crystal	space group	system	method	interfacial adhesion work W$_{adh}$ with α-alumina (0001) (MLIP energies and relaxed geometry, without DFT relaxation) [J/m^2]	MLIP wetting ratio on sapphire(0001) (MLIP-relaxed structure, no DFT relaxation)	interfacial energy with sapphire(0001) (MLIP, on the MLIP-relaxed structure, no DFT relaxation) [J/m^2]
GdPt$_{2}$Si$_{2}$	P4/nmm	partner: sapphire(0001), face: (1 0 0)	a learned potential, on a structure that it relaxed and DFT didn't	1.34	0.40	2.30